DFT-PBEsol predicts that Si replacing In (site 2 of 2) in ordered In₀.₆Al₀.₄As (No. 119) (1 in 9) (remark: doubtful: it relaxed to a cell whose proportions differ from the given one's by over 8%) has an energy of substitution of 1.11 eV. optB86b-vdW gives Ni substituting for Co in SrCo2Ga3 (Cmcm) (1 in 8) (remark: doubtful: it includes the strain energy of another functional's geometry) an energy of substitution of -0.37 eV. SevenNet-0 (machine-learned potential) gives F substituting for O in Zr3O (P6322) (1 in 6) an energy of substitution of 1.54 eV. DFT-HSE06 gives Lu replacing Sc in delafossite ScCuO₂ (No. 166) (1 in 7) (remark: doubtful: it includes the strain energy of another functional's geometry) an energy of substitution of 0.33 eV. DFT-PBEsol gives Mn replacing Cr (site 1 of 3) in Cr₃HfTi₂N₆ (chromium hafnium titanium nitride) (No. 156) (1 in 12) an energy of substitution of 0.56 eV. DFT-r2SCAN predicts that Cu replacing Ni (13-fold site) in Fe₃Co₄Pt₃Ni₂ intermetallic (No. 6) (1 in 6) has an energy of substitution of 0.22 eV. DFT (LDA) predicts that Hg substituting for Cd in Rb2MgCdF6 (Fm-3m) (1 in 4) (remark: doubtful: it includes the strain energy of another functional's geometry) has an energy of substitution of 2.48 eV. DFT (LDA) predicts that Hf replacing Pb in β-lead monoxide (1 in 16) (remark: doubtful: it includes the strain energy of another functional's geometry) has an energy of substitution of -2.94 eV. SevenNet-0+D3(BJ) (machine-learned potential) predicts that Sr substituting for Mg in geikielite (MgTiO3) (R-3) (1 in 14) has an energy of substitution of 0.52 eV. N12 gives Se replacing Te (site 6 of 6) in Cd₂ZnTe₃ (cadmium zinc telluride) (No. 1) (1 in 12) (remark: doubtful: it includes the strain energy of another functional's geometry) an energy of substitution of -0.29 eV. PET-OMAD-S (machine-learned potential) predicts that Al replacing Zn (5-fold site) in Ca₂Pt₄Zn₃Sn intermetallic (No. 115) (1 in 12) has an energy of substitution of -1.13 eV. DFT-HSE06 predicts that Ta replacing Ti in TiNiAl₅ intermetallic (No. 160) (1 in 4) (remark: doubtful: it includes the strain energy of another functional's geometry) has an energy of substitution of 0.04 eV. DFT-r2SCAN predicts that Al replacing Zn (site 2 of 5) in Cd₂Zn₅Te₇ (cadmium zinc telluride) (No. 1) (1 in 10) (remark: doubtful) has an energy of substitution of 1.32 eV. PET-MAD-S 1.6 (machine-learned potential) gives Sb replacing Sn in SrMgAlSn₂ intermetallic (No. 119) (1 in 10) an energy of substitution of -0.48 eV. PET-OMat-S (machine-learned potential) gives W replacing Pd in TaPd₂ intermetallic (No. 71) (1 in 18) an energy of substitution of 2.19 eV. DFT-r2SCAN gives Zr replacing In in Bi2Te3-type diindium tritelluride (No. 166) (1 in 14) (remark: doubtful: it includes the strain energy of another functional's geometry) an energy of substitution of -1.99 eV.